First-principles data

1. Ag1 Cs1 F3 (I4/mcm): r2SCAN meta-GGA average phonon frequency of the Cs atoms 67 cm^-1, average phonon frequency of the Ag atoms 153 cm^-1, average phonon frequency of the F atoms 218 cm^-1
2. Fe1 Mg2 O6 Sb1 (R3): r²SCAN+U average phonon frequency of the Mg atoms 334 cm^-1, average phonon frequency of the Fe atoms 247 cm^-1, average phonon frequency of the Sb atoms 242 cm^-1, average phonon frequency of the O atoms 461 cm^-1
3. CaAl2Si2-type BaMg2As2: r²SCAN+rVV10 average phonon frequency of the Ba atoms 88 cm^-1, average phonon frequency of the Mg atoms 231 cm^-1, average phonon frequency of the As atoms 144 cm^-1
4. Bi1 In1 Ni2 Zr2 (I-42d): r2SCAN meta-GGA average phonon frequency of the Zr atoms 167 cm^-1, average phonon frequency of the Ni atoms 193 cm^-1, average phonon frequency of the In atoms 140 cm^-1, average phonon frequency of the Bi atoms 110 cm^-1
5. Ti2GeC MAX phase: r2SCAN meta-GGA average phonon frequency of the Ti atoms 283 cm^-1, average phonon frequency of the Ge atoms 145 cm^-1, average phonon frequency of the C atoms 596 cm^-1
6. Ba3 Mg1 Mo2 O9 (C2): r²SCAN+U average phonon frequency of the Ba atoms 110 cm^-1, average phonon frequency of the Mg atoms 299 cm^-1, average phonon frequency of the Mo atoms 260 cm^-1, average phonon frequency of the O atoms 394 cm^-1
7. As1 Mn1 Rb1 (P4/nmm): r²SCAN+rVV10 average phonon frequency of the Rb atoms 83 cm^-1, average phonon frequency of the Mn atoms 161 cm^-1, average phonon frequency of the As atoms 144 cm^-1
8. Ba3Bi(BO3)3 (R-3): r2SCAN meta-GGA average phonon frequency of the Ba atoms 101 cm^-1, average phonon frequency of the Bi atoms 100 cm^-1, average phonon frequency of the B atoms 878 cm^-1, average phonon frequency of the O atoms 422 cm^-1
9. Fe1 Mn5 (Cmmm): r2SCAN meta-GGA average phonon frequency of the Mn atoms 185 cm^-1, average phonon frequency of the Fe atoms 200 cm^-1
10. β-Na2S2 (P63/mmc): r2SCAN meta-GGA average phonon frequency of the Na atoms 160 cm^-1, average phonon frequency of the S atoms 196 cm^-1
11. Al2 As1 Mn1 O8 (Cmmm): r²SCAN+U phonon band center 454 cm^-1, Debye characteristic temperature from the first moment of the phonon spectrum 871 K, largest gap in the vibrational density of states (VDOS) 0 cm^-1, zero-point energy 84.4 meV atom⁻¹, specific isochoric heat capacity cv at T = 298 K 0.648 J/g·K
12. monoclinic Rb2MoO4: r2SCAN meta-GGA average phonon frequency of the Rb atoms 82 cm^-1, average phonon frequency of the Mo atoms 286 cm^-1, average phonon frequency of the O atoms 403 cm^-1
13. 2H-MoS2: r²SCAN+rVV10 average phonon frequency of the Mo atoms 245 cm^-1, average phonon frequency of the S atoms 321 cm^-1
14. As3 Sn4 (R-3m): r²SCAN+rVV10 average phonon frequency of the Sn atoms 92 cm^-1, average phonon frequency of the As atoms 130 cm^-1
15. La1 O19 Ta7 (P-6c2): r2SCAN meta-GGA average phonon frequency of the La atoms 136 cm^-1, average phonon frequency of the Ta atoms 179 cm^-1, average phonon frequency of the O atoms 460 cm^-1
16. Nb3Se4 (P63/m): r2SCAN meta-GGA average phonon frequency of the Nb atoms 183 cm^-1, average phonon frequency of the Se atoms 176 cm^-1